Simulation summary

MgCd4O5 (space group P63mc), +2.4% shear strain between [11-20] and [0001] / PET-MAD-S 1.6 (machine-learned potential) / E_strained − E_unstrained 0.464 meV atom⁻¹ / shearing stress 0.406 GPa